Co4 Pd1 in C2/c by r2SCAN+rVV10 → net spin moment 1.55 Bohr magnetons per atom